Calculated properties

C adatom dangling bond above a second-layer C, backed by three Si, near the SiO$_{2}$/4H-SiC interface on the polar faces, 0.5 Å into the amorphous SiO2 from interface 1, the Si face, (0001), of 4H-SiC against SiO2, total charge +1, reaction: among the atoms of C-H + H in a bond of the channel, a step that breaks C-H, Si-C and Si-H and forms C-Si and C-H / HISS (remark: one path at one site in one model; a more direct path may be much lower; the same calculation in HSE06 missed its lab check) / saddle-point energy relative to the isolated neutral dangling bond, a gas-phase H$_{2}$ molecule and a hole at the top of the 4H-SiC valence band -1.20 eV